Calculated properties

Crystal; Space group; System; observed; Theory; Remark; Result
ordered Ge0.25Si0.75; P-4m2; at 6 gigapascals; -; Tersoff (force field); -; cell volume per atom 19.5 Å³ per atom
LaFI2; P6_3/mmc; -; -; HSE06+D3; -; calculated lowest direct bandgap 3.775 eV
Ba2Sb2O7; Imma; -; -; HSE06; -; E_form -2.07 eV per atom
GaBAsSb; Pmm2; -; -; r2SCAN-L; -; E_form 0.11 eV per atom
LaTi2Ga2; I4/mmm; on the lattice of LaSc2Ga2; -; PBEsol+SOC; -; "average DOS within approximately ±0.2 eV of the Fermi level 1.080 states/eV per atom; maximum spin magnetic moment on a single atom 0.703 μ_B; largest absolute orbital contribution to an atom's magnetic moment 0.019 μ_B"
D019 WIr3; -; -; -; mBEEF; doubtful; average DOS within approximately ±0.2 eV of the Fermi level 0.565 states/eV per atom
ordered CaZn2S2.5Se0.5; P3m1; -; -; MACE-MPA-0 (machine-learned potential); -; cell volume per atom 24.3 Å³ per atom
Zn3AsBr3; Pm; -; -; r2SCAN; -; "direction-averaged hole mass mh (harmonic mean) 0.330 m0; maximum zone-centre phonon frequency ω_max of the modelled cell 298.0 1/cm"
ScGaWO6; P-31c; -; -; HSE06; -; calculated VBM–CBM gap 3.72 eV
ordered V2Te0.25Se0.75; I4mm; -; -; rVV10; -; E_form -0.32 eV per atom
silicon carbide (SiC); Pnnm; at 9 gigapascals; SiC (cubic, F-43m) at ambient pressure: smallest direct gap = 6.0 eV (300 K); r2SCAN50; -; calculated lowest direct bandgap 5.366 eV
Al5N2SbP2; Cm; -; -; r2SCAN; -; cell volume per atom 16.8 Å³ per atom
ordered Hf0.5Zr0.5GeO4; I-4m2; under biaxial strain of +3% in the (100) plane; -; PBEsol; without LO-TO splitting; maximum zone-center phonon frequency (no LO-TO splitting) 849 1/cm
γ′-Pt3Al; -; ε_[111] = -1.5%, uniaxial; -; PBEsol; -; calculated VBM–CBM gap 0.00 eV
ordered Cd0.6Hg0.4Se0.2Te0.8; R3m; -; -; Stillinger-Weber (force field); -; "elastic tensor component C44 17.06 GPa; polycrystalline Poisson's ratio ν (Hill average) 0.314; aggregate compressional wave velocity VP 3.209 km/s; transverse elastic wave velocity in the polycrystal 1.673 km/s; elastic Debye temperature θD 174.5 K"
ordered MnHgSe0.5Te1.5; P3m1; -; -; MACE-MPA-0 (machine-learned potential); not the ground state; bulk modulus B0 39 GPa